DFT results

Within MEAM (force field), Mn2Co3Ni3 [P-4m2] (-1% uniaxial strain along [001]) is found to have a strain-induced change in total energy of 0.496 meV atom⁻¹ and a σ (uniaxial, tension positive) of -1.409 GPa.